Li2SO4 in I-42d, tetragonal, element: Li, temperature: 600, vacancies: 2
functional: PET-MAD, by classical dynamics
log₁₀ σ_Li (ionic, 600 K, 2% of Li sites vacant, universal-potential MD, value or upper limit): -0.38 S/cm
Arrhenius barrier E_act for Li diffusion at a vacancy fraction of 2% on Li sites, by MD with a universal ML force field: 0.59 eV